Computed values

barium hafnium arsenide BaHfAs2 in R-3m, no. 166, (11-20) surface, film thickness 8.0 Å / hybrid DFT (HSE06) / calculated Eg (direct) 0.784 eV